[r2SCAN+rVV10] P21/c HfO₂ with 6.25% of the cations replaced by Nd, charge-balanced by O vacancies at 1.56% site concentration, clamped to the polar phase's (001) plane at +2% biaxial strain, in its own lowest orientation, one quasi-random Hf30Nd2O63 cell: mean net Bader charge of Nd = 2.20 e, mean net Bader charge of Hf = 2.72 e, mean net Bader charge of O = -1.36 e